Calculated properties

We ran r2SCAN on S on O's site next to Zr on Si's site in α-quartz SiO2 (P3221) (net spin 1 μB at charge +3 and 0 μB at charge +2, in a metastable form at charge +2) (remark: it has rearranged away from the named sites; an unsure charge correction; one vibration describes it poorly; from an extrapolated curve; such values missed their lab check) and found that its Huang–Rhys factor S for relaxation in charge state +3 from the geometry of charge state +2 is 63.
We ran HISS on the H-Ge pair (Hᵢ–Ge_Si) in 4H-SiC (P6₃mc) (k-type Si site, M = 0 μB (q = +1), M = 1 μB (q = 0), metastable structure at q = +1) (remark: one charge is never the lowest (negative U); one vibration describes it poorly; from an extrapolated curve; such values missed their lab check) and found that its Huang–Rhys factor S for relaxation in charge state 0 from the geometry of charge state +1 is 21.